DFT results

cubic WMo$_{2}$Cr (F$\bar{4}$3m, No. 216), antimony replacing chromium (SbCr), 1 out of 8
functional: rVV10+U
remark: doubtful: the moment doesn't fit the electron count, so bands are partly filled on this k-mesh
total spin moment per cell: 4.75 μB
largest atomic spin magnetic moment: 1.911 μB

monoclinic cesium uranyl chloride (C2/m, No. 12), neutral vacancy on the chlorine sublattice (VCl), supercell of 36 atoms
functional: r²SCAN
total spin moment per cell: 1 μB
largest atomic spin magnetic moment: 0.634 μB

KCrC4H4O10 (C2/m), neutral F interstitial, 40-atom cell
functional: r²SCAN+rVV10
total spin moment per cell: 5 μB
largest atomic spin magnetic moment: 2.546 μB

monoclinic NbSeI$_{3}$ (C2/c, No. 15), antimony replacing selenium (SbSe), 1 out of 8
functional: MS-PBEl
total spin moment per cell: 1 μB
largest atomic spin magnetic moment: 0.232 μB

H4NI (P4/nmm), Te substituting for I, 1 in 8
functional: mBEEF
total spin moment per cell: 1.002 μB
largest atomic spin magnetic moment: 0.448 μB

orthorhombic silver tetraiodozincate (Pmn2$_{1}$, No. 31), iron replacing zinc (FeZn), 1 out of 4
functional: MS-PBEl
total spin moment per cell: 4.001 μB
largest atomic spin magnetic moment: 3.445 μB

hexagonal In$_{2}$AlN$_{3}$ (P6$_{3}$mc, No. 186), neutral vacancy on the aluminum sublattice (VAl), supercell of 48 atoms
functional: r²SCAN+D3(BJ)-ATM
total spin moment per cell: 3 μB
largest atomic spin magnetic moment: 0.709 μB

cubic CrIr$_{7}$ (Fm$\bar{3}$m, No. 225), palladium replacing iridium (PdIr) (next to 12 Ir), 1 out of 28
functional: HSE06
remark: doubtful
total spin moment per cell: 7.418 μB

tetragonal Cd$_{2}$HgTe$_{3}$ (P$\bar{4}$m2, No. 115), neutral vacancy on the cadmium sublattice (VCd) (site 2 of 3), supercell of 24 atoms
functional: BLYP
remark: doubtful
total spin moment per cell: 0.286 μB
largest atomic spin magnetic moment: 0.032 μB

triclinic Cs$_{2}$Ba$_{3}$Cu$_{2}$Sb$_{2}$S$_{10}$ (P$\bar{1}$, No. 2), phosphorus replacing sulfur (PS) (site 1 of 5), 1 out of 20
functional: PBEsol
total spin moment per cell: 1 μB
largest atomic spin magnetic moment: 0.184 μB

Sc7NiI12 (R-3), neutral I-on-Sc antisite (6-fold site), 40-atom cell
functional: r²SCAN+rVV10
total spin moment per cell: 2 μB
largest atomic spin magnetic moment: 0.111 μB

tetragonal CsRbMg$_{2}$Bi$_{2}$ (P4mm, No. 99), neutral vacancy on the bismuth sublattice (VBi) (site 2 of 2), supercell of 48 atoms
functional: WC
remark: doubtful
total spin moment per cell: 0.000 μB
largest atomic spin magnetic moment: 0.000 μB